At the r²SCAN+rVV10 level, a shorted capacitor of wurtzite AlN (0001) between WSi2(110) electrodes (8 cation planes thick, tetragonal WSi2 strained to fit the film, abrupt single-domain model, polarized from bottom to top, with one N moved from the film's outermost layer into the electrode at the bottom interface, one per 75 Å², neutral cell, planes counted from the interface that the polarization points away from) (remark: not checked against measurements; an electrode reconstructed) shows an out-of-plane polar cation–anion displacement δz in cation plane 1 of 0.56 Å, an out-of-plane polar cation–anion displacement δz in cation plane 2 of 0.59 Å, an out-of-plane polar cation–anion displacement δz in cation plane 3 of 0.59 Å, an out-of-plane polar cation–anion displacement δz in cation plane 4 of 0.59 Å, an out-of-plane polar cation–anion displacement δz in cation plane 5 of 0.59 Å and an out-of-plane polar cation–anion displacement δz in cation plane 6 of 0.59 Å.
At the r²SCAN+rVV10 level, the short-circuited TiN(111)/wz-Al₀.₆₇Sc₀.₃₃N(0001)/TiN(111) heterostructure with each electrode terminated by its Ti plane (8 cation planes thick, ordered alloy with zigzag chains of the rarer cation, rock-salt TiN strained to fit the film, single domain, with Si in place of all the outermost cations at its top interface, polarized toward the top interface, planes counted from the interface that the polarization points away from) (remark: not checked against measurements; the electrode is strained by up to 5.6%) shows an out-of-plane polar cation–anion displacement δz in cation plane 1 of 0.63 Å, an out-of-plane polar cation–anion displacement δz in cation plane 2 of 0.53 Å, an out-of-plane polar cation–anion displacement δz in cation plane 3 of 0.54 Å, an out-of-plane polar cation–anion displacement δz in cation plane 4 of 0.54 Å, an out-of-plane polar cation–anion displacement δz in cation plane 5 of 0.53 Å and an out-of-plane polar cation–anion displacement δz in cation plane 6 of 0.55 Å.